Ni/Si-terminated NiSi(111) with adsorbed PH by rev-vdW-DF2 → smallest bond length between P of the adsorbate and Si of the surface 2.33 Å, smallest bond length between P of the adsorbate and Ni of the surface 2.38 Å, intramolecular P–H bond length of the adsorbed species 1.44 Å
PH on tetragonal MoSi2(112) with Si termination by rev-vdW-DF2 → smallest bond length between P of the adsorbate and Si of the surface 2.19 Å, smallest bond length between P of the adsorbate and Mo of the surface 2.72 Å, intramolecular P–H bond length of the adsorbed species 1.44 Å